Simulation summary

titanium-doped 4H-SiC (P6_3mc) containing 3.0×10²¹ cm⁻³ of substitutional Ti_C (6.25% of that sublattice), charge-neutral periodic doping, quasicubic site bonded to 4 silicon atoms, cell fixed to the undoped r2SCAN lattice, dopant site symmetry m, no spin-orbit interaction
functional: TASK on r2SCAN geometries
remark: not checked against measurements; the structure may be peculiar to so small a cell
host-band free-carrier density normalised to the dopant density: 0.00

gallium phosphide, Ru<sub>Ga</sub> defect, charge -1, spin 1, about C3v symmetry, nucleus: P with 1 Ru at 2.27 Å and 3 Ga at 2.36 to 2.37 Å, 2.27 Å from the atom with the most spin
functional: r2SCAN on HSE06 geometries
remark: the ground state is unsure; the isotropic part lacks core polarization
isotropic hfcc a(³¹P): -32.2 MHz
axial hyperfine parameter b of phosphorus-31 (with A∥ = a + 2b): -3.47 MHz